Computed values

| compound | symmetry | case | method | calculated smallest direct gap [eV] |
|---|---|---|---|---|
| WMoSe2Te2 | P-6m2 | -0.5% biaxial strain in the (0001) plane | GLLB-SC | 0.559 |